Calculated properties

SiO2 on Si0.75Ge0.25(110) biaxially strained to the Si lattice constant, Si atom (bonded to 1 P at 2.34 Å, 2 Si at 2.35 to 2.36 Å and 1 Ge at 2.45 Å; bonded to the added P; 0.8 Å into the Si0.75Ge0.25 from the interface) at a Si dangling bond (backed by two O and one Si) with P in place of the Si (charge 0; 1.5 Å into the amorphous SiO2 from the interface) in a stack
functional: HSE06 ΔSCF
remark: atoms' shifts narrowly missed their lab check; one small model of the interface; the frozen core made Si's shifts 12% too large in test molecules
Si 2p CLS vs. the same atom with the defect absent: 0.09 eV

β-Si3N4, nearest-neighbor Hf(Si)–v(N) pair, charge 0, spin 1/2, on the N site with 3 Si at a mean 1.73 Å, about Cs symmetry, nucleus: Si with 3 N at 1.75 Å, 2.76 Å from the atom with the most spin
functional: HSE06
remark: the isotropic part lacks core polarization
smallest-magnitude principal value of the ²⁹Si hyperfine tensor: -327 MHz
²⁹Si principal hyperfine coupling constant (intermediate in magnitude): -328 MHz
largest-magnitude principal value of the ²⁹Si hyperfine tensor: -397 MHz

bare Mo(110), C atom (bonded to H, 2 C and Ru, and to Mo of the surface) of intact adsorbed (2,4-dimethylpentadienyl)(ethylcyclopentadienyl)ruthenium, coverage 0.89 per nm²
functional: RPBE ΔSCF on r²SCAN+rVV10 geometries
remark: not checked against measurements; partly dissociated, with a bond stretched by over 18%
core-level C 1s binding-energy shift (relative to C bonded to H, 2 C and Ru in gaseous Ru(EtCp)(dmpd), 1.42, 1.43 and 2.20 Å from its heavy neighbours, after adding the adsorbate-free surface's work function): -0.52 eV

ordered Mg0.75Cd0.25Te in P-43m, #215, Co(Mg) center, ordered alloy
functional: r²SCAN+rVV10 with HSE06 band edges
remark: a further charge may be stable; a charge may not be stable; this method missed its lab check
maximum stable charge state: 1 e

InP(110) + 12.2 O/nm² (adsorbed on the bare surface), reaction H2O(g) → O(surface) + H2(g), A = 1.47 nm² per surface cell
functional: HSE06//r²SCAN+rVV10
remark: r2SCAN+rVV10 missed its lab check on metals; a rebuilt layer, which a real surface needn't reach
mean differential reaction energy over the range from zero to this coverage: -0.33 eV

single Co adatom on Pb-substituted Ru(0001) (Pb in 1/4 of the top layer)
functional: transition-state theory on r²SCAN+rVV10 with PBEsol's prefactor
remark: not checked against measurements; the adatom is metastable, as it's lower once it enters or rearranges the surface; the slab's magnetism may be an artefact; the added element's arrangement is assumed
Γ_hop per path in the easiest direction at 25 °C: 3.2 s⁻¹
Γ_hop per path in the easiest direction at 100 °C: 970 s⁻¹
Γ_hop per path in the easiest direction at 250 °C: 670000 s⁻¹
Γ_hop per path in the easiest direction at 400 °C: 2.5e+07 s⁻¹

Si3H8* → SiH3SiHSiH3* + H* on F-precovered, Si-terminated TaSi2(10-12) (15.7 F/nm²), lateral cell area: 1.53 nm²
functional: RPBE//rev-vdW-DF2
remark: the layer has a lower arrangement that the search missed; the surface itself rearranges; counts from the reactant's rearranged layer; the top may be too high, as its layer is in a higher form than the reactant's; the search may have missed a lower arrangement of the layer; may include a further rebuilding of the surface
transition-state energy referenced to the vapour-phase reactant: 2.71 eV

3C-SiC in F-43m, #216, Ti(C) center, charge state +1, 1 unpaired electron, off-center Ti, resembling a vacancy-interstitial pair, phonon-carrier scattering neglected, defect concentration 1×10²⁰ cm⁻³
functional: HSE06 (partly with r²SCAN force constants) + T-matrix and Boltzmann transport
remark: the same calculation in r2SCAN missed its lab check on dopants that give free carriers; leaves out scattering by the defect's spin or reorientation; may not be converged in the phonon mesh; from a small supercell, whose images affect the defect strongly
lattice thermal conductivity at 300 K with defect scattering from the mass difference only: 316 W/(m·K)

bare Si0.5Ge0.5(100), with buckled dimers (p(2×2)), intact adsorbed SiHMe3, coverage 0.82 per nm²
functional: r²SCAN on r²SCAN+rVV10 geometries
remark: one random arrangement of the alloy
adsorbate-induced vacuum level shift relative to the adsorbate-free surface: -0.93 eV

MoI(ads) on Mo3Si(110) with Si termination and a precoverage of 11.8 Si/nm², lateral cell area: 1.35 nm²
functional: RPBE//rev-vdW-DF2
remark: the same calculation in rev-vdW-DF2 missed its lab check on clean surfaces; the surface itself rearranges
formation energy w.r.t. Mo(s) + HI(g) + H2(g): -1.18 eV
shift in adsorption energy vs. the clean surface (positive if weaker): -0.39 eV

unsupported (111) thin film of fluorite-structured CeO2 (Fm-3m) with 6 cation layers, 1×2 in-plane supercell, bare slab, 2 Gd replacing Ce plus 1 O vacancy in a 102 Å² cell, dopants in the film's middle layers
functional: r²SCAN+rVV10
remark: not checked against measurements
mean change on doping in the bond vectors of cation layer 1, counted from the surface, mean of both faces: 0.01 Å
mean change on doping in the bond vectors of cation layer 2, counted from the surface, mean of both faces: 0.06 Å
mean change on doping in the bond vectors of cation layer 3, counted from the surface, mean of both faces: 0.13 Å

diamond (C), Tc(C) center, charge +1, spin 1, about Td symmetry, nucleus: Tc with 12 C at 1.84 to 2.58 Å, part of the defect and with the most spin
functional: DD-PBE0 on HSE06 geometries
remark: transition-metal guests' couplings missed their lab check; the orbital term is left out, and may be large
⁹⁹Tc Fermi-contact hyperfine constant: -189 MHz
⁹⁹Tc dipolar hyperfine constant b (A∥ = a + 2b): 0.00 MHz

HfSiO4 in I41/amd, #141, Fe(Hf) center, μ_tot(q = 0) = 6 μB, μ_tot(q = -1) = 5 μB
functional: HSE06
remark: the spin is unsure; such energies were too low in their lab check
vertical emission energy for radiative electron capture at charge state 0: 5.22 eV
vertical valence-band-to-defect transition energy, initial charge 0: 2.02 eV

amorphous SiC:H with a hydrogen content of 42 at.% (simulation cell Si40C44H60), reaction Si-CH3 + H2S → Si-SH + CH4 of one molecule with one Si-CH3 bond, for cleavage of one typical Si–C bond of length 1.89 Å, Si center bound to 4 C, departing C bound to 3 H and 1 Si, angles at C of 111°, 111° and 112° to the bond
functional: PBE0-D3(BJ) on r²SCAN+rVV10 geometries
remark: the same calculation in r2SCAN+rVV10 missed its lab check on reaction energies; the glass is a bond-switching model
reaction energy E_rxn (w.r.t. the isolated molecule and bare glass, by-product outgassed, negative if downhill): -0.95 eV

amorphous In2O3 (a-In2O3), O atom (bonded to 3 In; 3.96 Å from the defect) at interstitial H (charge -1; as H on metal; nearest metals In at 1.9 Å, In at 2.0 Å, In at 2.9 Å, In at 3.3 Å and In at 3.4 Å)
functional: HSE06 on r²SCAN geometries
remark: such values missed their lab check; a learned potential made the glass; the structure isn't a minimum in HSE06; usually not the lowest form at this charge
¹⁷O C_Q: 4.44 MHz

low-cristobalite SiO2(101) carrying 4.9 single (Q³) SiOH groups per 100 Å², reaction O-H* + Si(OMe)4 → O-Si(OMe)3* + MeOH (first ligand exchange), lateral cell size 1.63 nm²
functional: r²SCAN+rVV10
lower limit of the transition-state imaginary vibrational frequency: 875 1/cm

HfZrO4 in P21, interstitial Co, an ordered alloy
functional: r2SCAN
Bader charge on Co for defect charge state q = +3: 1.35 e
Bader charge on Co for defect charge state q = +1: 0.81 e
Bader charge on Co for defect charge state q = 0: 0.47 e
Bader charge on Co for defect charge state q = -1: 0.12 e
Bader charge on Co for defect charge state q = -3: -0.39 e

adsorbate-free RuO2(110), ordered monolayer of the phosphonic acid C4H11O3P (R-PO(OH)2 → RPO3H* + H*, R = butyl, H* on a surface anion), 5.1 × 10¹⁴ molecules/cm², 2 per cell
functional: r²SCAN+rVV10 on rev-vdW-DF2 geometries
remark: not checked against measurements; r2SCAN+rVV10's magnetism here may be an artefact
surface work function prior to functionalisation: 5.61 eV

an O vacancy near the interface of amorphous La2O3 on amorphous SiO2, 3.1 Å into the amorphous La2O3 from interface 1, at a site bonded to 4 La
functional: HSE06
remark: one site in one model; the glass itself may hold the carrier; this method missed its lab check; includes rebonding
optical (vertical) transition level ε_opt(0→+1) with respect to the valence band maximum of amorphous La2O3: 3.12 eV
E_relax after vertical transition (0 → +1): 1.03 eV
ΔQ = (Σ mi ΔR_i²)^½ between charge states +1 and 0: 7.4 amu^½ Å

amorphous gallium zinc oxide with an atomic Ga:Zn ratio of 1:5, O atom (bonded to 4 Zn; to 3 Zn without the defect; 3.62 Å from the defect) at interstitial H (charge -1; as a hydroxyl; nearest metals Zn at 2.4 Å, Zn at 2.6 Å, Zn at 2.7 Å, Zn at 2.7 Å and Zn at 2.7 Å)
functional: r2SCAN
remark: not checked against measurements; a learned potential made the glass; metals trap two of the electrons, and in HSE06 such forms are almost never as stable as charge +1; includes a lasting rearrangement of the glass; without the cell's charged background, about 0.2 eV higher per unit of positive charge; with the core hole its sign may differ
O 1s BE shift (initial state only) vs. mean O BE of the defect-free film: 0.14 eV
initial-state chemical shift of the O 1s XPS binding energy from the same atom's defect-free value: 0.62 eV

Ni(111) (clean surface), ordered monolayer of the amine C10H6F17N (R-NH2 → RNH2*, R = 1H,1H,2H,2H-perfluorodecyl), 3.21 × 10¹⁴ molecules/cm², 1 per cell
functional: BEEF-vdW on rev-vdW-DF2 geometries
remark: not checked against measurements
ΔE_rxn per molecule (vs uncoated surface + gas, negative if favourable): -1.38 eV
surface work function prior to functionalisation: 5.28 eV

amorphous indium zinc oxide with an atomic In:Zn ratio of 5:1, O atom (bonded to 3 In and 1 Zn; 3.84 Å from the defect) at two interstitial H from a split H2 (charge 0; as one H on metal and a hydroxyl; the metals nearest to either H are In at 1.8 Å, Zn at 2.3 Å, Zn at 2.4 Å, In at 2.8 Å and In at 2.8 Å)
functional: LAK on r²SCAN geometries
remark: such values missed their lab check; a learned potential made the glass; the sign means little, as η is near 1
¹⁷O C_Q: 4.02 MHz

second transition state in the aqueous cleavage of the Si-N bond of Si(OPO(OH)2)(OH)2-NHSiH3 (a cluster model of nitride in phosphoric acid) by H2F3⁻, 3 further explicit waters, etchant at 1 mol/L, associative path; at this point: Si-N breaks
functional: ωB97M-V/SMD//B3LYP-D4
Si–N(leaving group) Wiberg bond index: 0.07
IAO partial charge of the central Si: 1.99 e
IAO charge q(N) of the leaving atom: -1.01 e

the reaction Al(CH3)2Cl* → Al(CH3)Cl* + CH3* on Al/Rh-terminated RhAl(110) precovered with 3.0 PF3 per nm², 1.01 nm² cell
functional: rev-vdW-DF2
remark: this method missed its lab check on clean surfaces' barriers
activation barrier relative to the adsorbed reactant: 0.05 eV
transition-state energy referenced to the vapour-phase reactant: -1.35 eV
ETS(covered) − ETS(clean), both relative to the gas phase: 0.27 eV

amorphous indium zinc oxide with an atomic In:Zn ratio of 2:1, In atom (bonded to 5 O; 3.21 Å from the defect) at an O vacancy holding two H (charge +2; as one H on metal and a hydroxyl; the missing O was bonded to 3 In and 1 Zn; nearest metals In at 2.1 Å, In at 2.1 Å, In at 2.6 Å, Zn at 2.9 Å and In at 3.2 Å)
functional: HSE06 on r²SCAN geometries
remark: such values missed their lab check, which had only other elements; a learned potential made the glass
C_Q(¹¹⁵In): 237 MHz

diamond-cubic Ge in Fd-3m, Sn on Ge's site next to interstitial H, at the measured lattice, charge 0, spin 1/2, about C3v symmetry, nucleus: Ge with 4 Ge at 2.45 Å, 6.26 Å from the atom with the most spin, mean of 3 alike
functional: HSE06
remark: this charge is never the stable one; sensitive to the k-mesh
∫(ρ↑ − ρ↓) dV over the atom's Voronoi cell: 0.013 electrons
local s-channel spin population (PAW-sphere projection): 0.002 electrons
net p-electron spin within the atom's projector augmented-wave sphere: 0.006 electrons

GaN, Rh(i) center, charge +2, spin 1/2, about Cs symmetry, nucleus: N with 4 Ga at 1.94 to 2.06 Å and 1 Rh at 2.28 Å, 2.28 Å from the atom with the most spin
functional: DD-PBE0 on HSE06 geometries
¹⁴N Fermi contact hyperfine constant: 39.3 MHz
nitrogen-14 anisotropic hyperfine parameter (A∥ − a)/2: 5.13 MHz
¹⁴N quadrupole coupling constant e²qQ/h: 0.78 MHz
∫(ρ↑ − ρ↓) dV over the atom's Voronoi cell: 0.106 electrons

elementary step SiBr3CH3* → SiBr3* + CH3* over Mo/Si-terminated MoSi2(110) (tetragonal phase)
functional: rev-vdW-DF2
remark: not checked against measurements
reaction energy at infinite separation of the adsorbed species: 0.46 eV

AlN(0001) with 3/4 ML of F (1 ML = one per top-layer Al atom), surface F atom (bonded to Al; accepting an H bond from O; 0.1 Å below the adsorbate-free surface's top heavy atom) beside intact adsorbed acetylacetone (enol), adsorbate coverage of 1.00 per nm²
functional: r²SCAN on r²SCAN+rVV10 geometries
remark: the slab has an unscreened polarization field; a bond of the surface opens
ground-state Bader charge of F: -0.84 e
final-state Bader charge of F, including the core-hole charge: -0.03 e

monoclinic ZrO2, nearest-neighbor La(Zr)–v(O) pair, charge 0, spin 1/2, on the O site with 3 Zr at a mean 2.09 Å, about C1 symmetry, nucleus: O with 4 Zr at 2.15 to 2.33 Å, 2.15 Å from the atom with the most spin
functional: DD-PBE0 on HSE06 geometries
¹⁷O isotropic hyperfine coupling constant: -9.37 MHz
axial component of the ¹⁷O hyperfine tensor, (A∥ − A_iso)/2: -4.62 MHz
electric quadrupole interaction constant eQV_zz/h of O-17: 0.50 MHz
∫(ρ↑ − ρ↓) dV over the atom's Voronoi cell: 0.078 electrons

bare Al(111), band of the skeletal bend at C bonded to three C and Ru (the lower in wavenumber of 2 such; 2 modes per cell) at the reacting site after the step Ru(dmbd)(CO)3 → Ru(dmbd)(CO)2* + CO* (dmbd = 2,3-dimethylbutadiene), 1.1 nm² cell
functional: r²SCAN+rVV10
remark: such values missed their lab check in r2SCAN+rVV10; the product may have lower forms
harmonic wave number of the lowest-energy mode in the band: 411 1/cm
ω_harm (highest mode of the band): 439 1/cm

NbC in Fm-3m, #225, vacancy-assisted Ga migration, replacing carbon, with a carbon-site vacancy as its partner
functional: optB86b-vdW on r²SCAN geometries
remark: not checked against measurements
impurity–vacancy binding energy (positive if attractive): -0.02 eV